DFT results

According to r²SCAN+SOC, the (0001) Ag6Au8Pt surface (space group R-3) (film 11.6 angstroms in thickness) has a N(E) within ~0.2 eV of EF of 0.309 states/eV per atom.
At the PBEsol level, Cu4Co3 (space group Imm2) shows a N(E) within ~0.2 eV of EF of 0.919 states/eV per atom, an electron spin polarization in an energy window around EF of -62.24 %, an arithmetic mean of the Voigt and Reuss shear moduli of 75.81 GPa, a Young's modulus (Voigt–Reuss–Hill average) of 201.1 GPa, a maximum spin magnetic moment on a single atom of 1.601 μB and a VRH Poisson's ratio of 0.326.
According to rVV10, a nanosheet of TaHfSe2Te2 (space group C2/m) (layer count 2) (remark: doubtful) has a N(E) within ~0.2 eV of EF of 0.530 states/eV per atom.
According to HSE06, the (001) surface of Sc5CN4 (space group I4/m) (9.0 Å film) has a N(E) within ~0.2 eV of EF of 0.375 states/eV per atom.
According to HSE06, the (10-11) AlB2-type YB2 surface (film 11.4 angstroms in thickness) has a N(E) within ~0.2 eV of EF of 0.266 states/eV per atom.
At the HSE06 level, the (100) InIr surface (space group C2/m) (film 17.4 angstroms in thickness) (remark: doubtful: the cells may differ in a second way, such as a distortion that only some of them made, so their differences needn't come from the stated change) shows a N(E) within ~0.2 eV of EF of 0.482 states/eV per atom.
According to TM, the (001) BiPdMg4 surface (space group C2/c) (film 10.5 angstroms in thickness) has a N(E) within ~0.2 eV of EF of 0.339 states/eV per atom.
According to HSE06, AlIn4As3Sb2 (space group R3m) has a N(E) within ~0.2 eV of EF of 0.024 states/eV per atom.
According to HISS, the (100) Ni2Ti6N surface (space group C2/m) (film 15.1 angstroms in thickness) has a N(E) within ~0.2 eV of EF of 0.481 states/eV per atom.
At the HSE06 level, the (100) Sn4AgSe5 surface (space group I4/m) (film 9.2 angstroms in thickness) shows a N(E) within ~0.2 eV of EF of 0.266 states/eV per atom.
At the MS-PBEl level, the (10-10) Nb2HfC3 surface (space group P-3m1) (film 8.3 angstroms in thickness) shows a N(E) within ~0.2 eV of EF of 0.348 states/eV per atom.
According to r²SCAN+rVV10, ScPd2Pb (space group Fm-3m) has a N(E) within ~0.2 eV of EF of 0.455 states/eV per atom and a mean Fermi velocity ⟨vF⟩ of 5.790 10⁵ m/s.
According to r²SCAN, the (010) RuSc2GeSi surface (space group C2/m) (film 4.0 angstroms in thickness) has a N(E) within ~0.2 eV of EF of 0.838 states/eV per atom.
According to PBEsol, the (10-10) surface of Mg3La3Au2In (space group P-62m) (19.6 Å film) has a N(E) within ~0.2 eV of EF of 0.776 states/eV per atom.
According to r²SCAN, the (110) NbTi surface (space group P4/mmm) (film 7.2 angstroms in thickness) has a N(E) within ~0.2 eV of EF of 1.630 states/eV per atom.
At the LDA level, the (100) surface of Ag2Sn (space group I4/mmm) (9.1 Å film) shows a N(E) within ~0.2 eV of EF of 0.340 states/eV per atom.
At the HSE06 level, the (11-20) InTi4GeN2 surface (space group P-6m2) (film 4.5 angstroms in thickness) shows a N(E) within ~0.2 eV of EF of 0.436 states/eV per atom.
According to PBEsol, the (10-10) surface of LaIrSn (space group P-62m) (6.4 Å film) has a N(E) within ~0.2 eV of EF of 0.781 states/eV per atom.
At the PBEsol level, the (001) AuBa2Se surface (space group Cmcm) (film 11.8 angstroms in thickness) shows a N(E) within ~0.2 eV of EF of 0.661 states/eV per atom.
At the rMS-RPBEl level, a (001) film of La3Pt3P2 (about 8 Å thick (on the ordered crystal's own axes)) shows a N(E) within ~0.2 eV of EF of 0.628 states/eV per atom.
At the r²SCAN+D3(BJ) level, the (11-20) AlTi4SiN2 surface (space group P-6m2) (film 4.4 angstroms in thickness) shows a N(E) within ~0.2 eV of EF of 0.714 states/eV per atom.
At the PBEsol level, a slab model of the (001) surface of Y2GeSb (approximately 8 Å thick, indexed in the ordered unit cell, with Lu on the outermost Y sites) shows a N(E) within ~0.2 eV of EF of 0.530 states/eV per atom.
According to PBEsol, the (110) L21 SnPd2Tm surface (film 4.7 angstroms in thickness) (remark: doubtful) has a N(E) within ~0.2 eV of EF of 2.925 states/eV per atom.
At the rev-vdW-DF2 level, the (100) Mo3WNb surface (space group I4mm) (film 11.1 angstroms in thickness) shows a N(E) within ~0.2 eV of EF of 0.905 states/eV per atom.
At the PBEsol level, the (010) Y3Si surface (space group Pnma) (film 13.6 angstroms in thickness) shows a N(E) within ~0.2 eV of EF of 1.236 states/eV per atom.
At the TASK level, Al5Cu4Ni (space group P4/mmm) shows a N(E) within ~0.2 eV of EF of 0.194 states/eV per atom.
At the HSE06 level, the (101) Ba5O4 surface (space group I4/m) (film 9.3 angstroms in thickness) shows a N(E) within ~0.2 eV of EF of 0.273 states/eV per atom.
According to PBEsol+SOC, the (100) Ni6PdPt2 surface (space group P42/mnm) (film 3.8 angstroms in thickness) has a N(E) within ~0.2 eV of EF of 1.739 states/eV per atom, a maximum spin magnetic moment on a single atom of 0.900 μB and a maximum absolute local orbital moment of 0.135 μB.
At the HSE06 level, SnMg4Sb (space group P4/mmm) shows a N(E) within ~0.2 eV of EF of 0.389 states/eV per atom.
According to r²SCAN, the (10-11) Sn4Ni2Pt surface (space group R-3m) (film 10.7 angstroms in thickness) has a N(E) within ~0.2 eV of EF of 0.483 states/eV per atom.
According to PBEsol, Bi2ZnSc6 (space group P-62m) has a N(E) within ~0.2 eV of EF of 1.547 states/eV per atom, an arithmetic mean of the Voigt and Reuss shear moduli of 43.73 GPa, a Young's modulus (Voigt–Reuss–Hill average) of 109.1 GPa, an elastic modulus C11 of 135.2 GPa, an elastic modulus C12 of 48.97 GPa and an elastic modulus C13 of 46.39 GPa.
According to PBEsol, the (110) AuNiTi2 surface (space group P4mm) (film 6.7 angstroms in thickness) has a N(E) within ~0.2 eV of EF of 0.828 states/eV per atom.